Calculated properties

- intermetallic TaV2Ga in No. 123: r2SCAN+rVV10 volume 14.7 Å³/atom
- Mg2CdZnSe4 in I-42m: PBEsol volume 25.6 Å³/atom